We ran r²SCAN on Ac2Co [Pnma] and found that its formation energy is 0.2 eV per atom.
When Y2Sc2C3 [I213] is calculated with r2SCAN+rVV10, the formation energy is -0.5 eV per atom.
We ran r²SCAN on trigonal Fe$_{3}$MnSi$_{2}$ [No. 164] and found that its formation energy is -0.2 eV per atom.
We ran r²SCAN on orthorhombic ZnRu$_{3}$ [No. 57] and found that its formation energy is 0.1 eV per atom.
We ran HSE on Mg3HfTa6O20 [Cmmm] and found that its formation energy is -3.0 eV per atom.
We ran r²SCAN on Zr8ON8 [P3m1] and found that its formation energy is -2.0 eV per atom.
We ran HSE on Ag2CuPS4 [I-42m] and found that its formation energy is -0.3 eV per atom.
We ran r²SCAN on cubic BiRb$_{3}$O$_{3}$ [No. 198] and found that its formation energy is -1.5 eV per atom.
We ran r2SCAN+rVV10 on orthorhombic CuCaSbS$_{3}$ [No. 31] and found that its formation energy is -1.0 eV per atom.
We ran r²SCAN on rhombohedral ZnThAsN [No. 166] and found that its formation energy is -1.3 eV per atom.
We ran r²SCAN on orthorhombic Be$_{2}$Pd$_{3}$Pr [No. 62] and found that its formation energy is -0.6 eV per atom.
When monoclinic KBC$_{7}$ [No. 6] is calculated with r²SCAN, the formation energy is -0.1 eV per atom.
When tetragonal Be$_{2}$LiBO$_{4}$ [No. 82] is calculated with r²SCAN, the formation energy is -2.7 eV per atom.
When Pd11Ge2Te2 [Fd-3m] is calculated with r2SCAN+rVV10, the formation energy is -0.4 eV per atom.
When orthorhombic Ag$_{2}$Pt$_{3}$ [No. 36] is calculated with r²SCAN, the formation energy is 0.0 eV per atom.
We ran r2SCAN+rVV10 on MgGaSbTe [R3m] and found that its formation energy is -0.5 eV per atom.